Computed values

Q: What does HSE give for Ag₇Zr₆F₃₁ (R3̄) (uniaxial strain ε = -0.5% along [112̄0])?
A: The electron effective mass m* is 0.72 m₀.